Computed values

r2SCAN meta-GGA run on CaLa2O4 (Fd-3m, cubic) finished: CBM effective mass = 0.93 m0
r²SCAN+rVV10 run on Na8As2Po (Immm) finished: CBM effective mass = 0.11 m0
r²SCAN+rVV10 run on C14H12Br2CoO6 (C2/c, monoclinic) finished: CBM effective mass = 4.50 m0
r2SCAN meta-GGA run on YbHf(PO4)2 (C2/m) finished: CBM effective mass = 1.10 m0
r²SCAN+U run on Fe2TiO5 (Cmc21) finished: CBM effective mass = 19.00 m0
r²SCAN+rVV10 run on C26H30N12O8 (P-1, triclinic) finished: CBM effective mass = 3.30 m0
r2SCAN meta-GGA run on bismuth fluoride (Cmcm, orthorhombic) finished: CBM effective mass = 1.10 m0
r²SCAN+rVV10 run on arsenic(III) selenide (Pnma, orthorhombic) finished: CBM effective mass = 0.30 m0 [experiment: As2Se3 (phase not stated): electron mass 0.36 m_e]
r2SCAN meta-GGA run on InSbS4 (Imma) finished: CBM effective mass = 0.51 m0
r²SCAN+rVV10 run on CsNaBr2 (P4/nmm, tetragonal) finished: CBM effective mass = 0.37 m0
r2SCAN meta-GGA run on EuSc2Se4 (Pnma, orthorhombic) finished: CBM effective mass = 0.77 m0
r2SCAN meta-GGA run on Ca4Th3PuN8 (R-3m, rhombohedral) finished: CBM effective mass = 10.00 m0
r2SCAN meta-GGA run on KZnScF6 (Imma, orthorhombic) finished: CBM effective mass = 0.63 m0
r2SCAN meta-GGA run on Ba2Re6S11 (R-3c) finished: CBM effective mass = 4.50 m0
r²SCAN+rVV10 run on (NH4)2PuCl6 (Fm-3m) finished: CBM effective mass = 7.00 m0
r2SCAN meta-GGA run on WO2(TeO3) (Cc, monoclinic) finished: CBM effective mass = 2.30 m0